Calculated properties

bare Ta(110), surface Ta atom (bonded to 10 Ta, and to Cl of the adsorbate; level with the adsorbate-free surface's top heavy atom) beside reacted ClF3 (split into Cl (on Ta) and 3 × F (on Ta)), coverage 0.81 per nm² by RPBE ΔSCF on r²SCAN+rVV10 geometries (remark: its lab check passed, but had no case like this; other products may be lower) → Ta 4f7/2 BE (vs. E_F, one-point calibration to experiment) 22.06 eV, Ta 4f7/2 binding energy shift relative to the substrate peak 0.49 eV